At the HSE06 ΔSCF level, a Zr atom (bonded to 7 O at 2.00 to 2.57 Å; 4.2 Å from the defect's centre; 2.9 Å into the amorphous ZrO2 from the interface) at interstitial H (charge -1; 3.1 Å into the amorphous ZrO2 from the interface) in a stack of amorphous ZrO2 on amorphous SiO2 (remark: atoms' shifts narrowly missed their lab check; one small model of the interface) shows a core-level Zr 3d binding-energy shift (relative to the same atom without the defect) of -0.06 eV.

According to r2SCAN ΔSCF on HSE06 geometries, a Zr atom (bonded to 2 F at 2.04 to 2.15 Å and 5 O at 2.04 to 2.16 Å; bonded to the added F; 1.6 Å into the orthorhombic Hf0.5Zr0.5O2 from the interface) at an O vacancy with added 2 F (charge 0; 0.7 Å into the orthorhombic Hf0.5Zr0.5O2 from the interface) in a stack of orthorhombic Hf₀.₅Zr₀.₅O₂(100)/amorphous SiO₂ stack (remark: atoms' shifts narrowly missed their lab check; one small model of the interface; the alloy is an ordered stand-in) has a core-level Zr 3d binding-energy shift (relative to the same atom without the defect) of 0.59 eV.

According to r2SCAN ΔSCF, a silicon-for-aluminum substitution complexed with a zirconium-for-aluminum substitution in alpha-aluminum oxide (R3̄c, No. 167) (charge 0, atom: Zr with 6 O at 2.04 to 2.18 Å and 1 Si at 2.52 Å, part of the defect) (remark: such values missed their lab check, which had only other elements) has a core-level Zr 3d binding-energy shift (relative to Zr on Al's site at charge +1) of -2.60 eV, an initial-state part of the Zr 3d shift (relative to Zr on Al's site at charge +1) of -2.27 eV and a final-state (screening) part of the Zr 3d shift (relative to Zr on Al's site at charge +1) of -0.33 eV.